We ran LDA on r2SCAN+rVV10 geometries on a shorted capacitor of polar (Pca21) ZrO2 (001) between IrAl(110) electrodes (8 cation planes thick, CsCl-type IrAl strained to fit the film, abrupt single-domain model, polarization counted from cubic fluorite, polarized from bottom to top, with one O moved from the film's outermost layer into the electrode at the top interface, one per 80 Å², neutral cell) (remark: the same calculation in r2SCAN+rVV10 missed its lab check) and found that its energy to remove that O from the film and insert it into the electrode is 2.96 eV.
We ran PBEsol with a finer k-mesh on r2SCAN+rVV10 geometries on a short-circuited Ta(110)/Hf$_{0.5}$Zr$_{0.5}$O$_2$(001)/Ta(110) capacitor with a polar Pca2_1 film (8 cation planes thick, ordered alloy, bcc Ta strained to fit the film, abrupt single-domain model, polarization counted from cubic fluorite, polarized from bottom to top, with one O moved from the film's outermost layer into the electrode at the bottom interface, one per 79 Å², neutral cell) (remark: the same calculation in r2SCAN+rVV10 missed its lab check) and found that its energy to remove that O from the film and insert it into the electrode is 0.83 eV.